fluorinated m-HfO2(-111) with 18.3 F/nm², ligand transfer F* + TiCl4 → Cl* + TiFCl3, which hands Cl to a top Hf atom (originally bonded to 5 F and 3 O), lateral cell area of 1.31 nm²; r²SCAN+rVV10 (remark: the ligand ends on another atom; the starting site has a lower form; the surface is metastable, as it has a lower form); Cl-Hf distance in the product between the atoms that were meant to bond 4.22 Å